First-principles data

GaInO3 II, ε_[0001] = +0.8%, uniaxial; HSE06@PBE; calculated VBM–CBM gap: 3.1 eV [lab value: unstrained GaInO3 (β-Ga2O3 type, C2/m): band gap 3.3 eV (approximate)]
AlB2-type VB2; PBEsol; crystallographic density D_x: 5.242 g/cm3; average nearest-neighbor distance ⟨d_NN⟩: 1.907 Å; lattice constant a: 2.981 Å; lattice parameter c: 2.986 Å; ⟨d_NN⟩ (V site, 12-fold coordination): 2.279 Å [lab value: density 5.1 g/cm³ (hexagonal, theoretical density), a = 3.01, c = 3.07 Å (C32)]
ordered Sc0.5Al0.5N (R-3m); PBEsol; lowest zone-center optical phonon frequency (negative if imaginary): 167.0 1/cm; mean κ_lat (T = 300 K): 20.35 W/m-K; lattice thermal conductivity κ_⊥ (normal to c) at 300 K: 21.32 W/m-K; c-axis component of the lattice thermal conductivity tensor at 300 K: 18.40 W/m-K; orientation-averaged phonon thermal conductivity at 300 K for isotopically pure material: 20.36 W/m-K
VMoC2 (R3m); PET-MAD-S 1.6 (machine-learned potential); average volume per atom: 12 Å3/atom
β-cristobalite SiO2 (I-42d), under uniaxial strain of +2% in the [001] direction, other dimensions fixed; TASK; directional harmonic mean hole mass ⟨1/m_h*⟩⁻¹: 2.300 m_0
AlIn2N3 (P-3m1), ε_[0001] = -1.2%, uniaxial; revPBE; directional harmonic mean hole mass ⟨1/m_h*⟩⁻¹: 0.689 m_0
Ga2HgSe4 (I-4), lattice parameters set to HgGa2S4 values; WC; CBM effective mass: 0.10 m_0
LaPt2 (Fd-3m), on the lattice of YPt2; PBEsol; electron-phonon resistivity at 300 K: 28 micro-ohm cm
ordered Ta0.5Nb0.5N (P-3m1); PET-MAD-S 1.6 (machine-learned potential); Hill shear modulus: 183.9 GPa; VRH-averaged elastic modulus E: 446.9 GPa; elastic tensor component C11: 501.7 GPa; elastic tensor component C12: 189.2 GPa; elastic tensor component C13: 91.56 GPa; elastic tensor component C33: 602.4 GPa
antifluorite K2Se, pressurized to 3 GPa; PBE0@PBE; calculated VBM–CBM gap: 4.1 eV
AlRhWNb (P4mm); PBEsol; heat of formation: -0.3 eV per atom
SiC (P3m1); PBEsol; Hill shear modulus: 167.2 GPa; VRH-averaged elastic modulus E: 394.9 GPa; elastic tensor component C11: 479.7 GPa; elastic tensor component C12: 87.80 GPa; elastic tensor component C13: 55.28 GPa [lab value: SiC (phase not stated): shear modulus 170 GPa (ceramic, sintered plate, average of nine points, ultrasonic pulse-echo), Young's modulus 450 GPa (ceramic, 298 K)]